formula, space group, system, method, result
SbCr2AlO6, R3, -, WC, largest local magnetic moment (spin contribution) 2.760 μB
FePd4Au, Pmmm, spins up-down-up-down, PBEsol, largest local magnetic moment (spin contribution) 3.166 μB; ΔE vs. the FM-start solution 94.94 meV per Fe atom; DOS within ~0.4 eV of EF 1.007 states/eV per atom
CoLiCl3, Cmc21, "collinear AFM, moments changing sign from one (001) plane to the next", TASK, largest local magnetic moment (spin contribution) 2.568 μB
AuCr2Se4, Fd-3m, moments at tetrahedral angles, r²SCAN, largest local magnetic moment (spin contribution) 2.812 μB; ΔE relative to the FM-initialised state 96.79 meV per Cr atom